Computed values

## CaOCl (C2/m)
GGA-PBEsol results
remark: without LO-TO splitting
highest zone-center phonon frequency: 836 cm-1

## triclinic Cd2Zn4TeSSe4 (P1, No. 1)
PET-OMAD-S (machine-learned potential) results
elastic Debye temperature: 234.1 K

## orthorhombic V5Pd (Cmmm, No. 65), uniaxial strain ε = -1.5% along [001]
MEAM (force field) results
remark: doubtful: it relaxed to a cell whose proportions differ from the given one's by over 8%
lowest optical phonon at the zone centre (negative if imaginary): 140.3 cm⁻¹

## hexagonal ordered NbAs0.4P0.6 (P-6m2, No. 187)
N12 results
volume: 15.7 Å³/atom